{"formula": "ordered Ge1.5Si1.5N4", "sg": "P-6", "case": "O-on-N substitution (O_N) (next to 3 Si), 1/16 substitution", "xc": "DFT-r2SCAN", "remark": "doubtful", "net spin moment of the cell [μB]": 0.499, "largest spin moment on one atom [μB]": 0.024}